Computed values

| compound | functional | remark | φBn [eV] | φBp [eV] |
|---|---|---|---|---|
| film of TbAs(100) on monoclinic HfO2(111) | r2SCAN+rVV10 with HSE06 band edges | this method failed a lab check: a barrier's change between two metals on one substrate; 4f levels left out | 1.53 | 4.13 |